CeSi [Pnma], (001) surface, 5.9 Å film
functional: DFT-PBE
WF: 2.96 eV

TaMoGe2Si2, (100) film, about 8 Å thick (on the ordered crystal's own axes), with C for the outermost Ge
functional: DFT-PBE
WF: 4.62 eV

NbWS3Se, Cl substituting for Se in a sheet, 25% Cl
functional: DFT-r2SCAN
remark: doubtful
WF: 5.93 eV

BiSb₃Se₂Te₄, neutral antimony antisite on the tellurium site (site 1 of 4) in a sheet, 20-atom supercell
functional: LAK
remark: doubtful
WF: 5.09 eV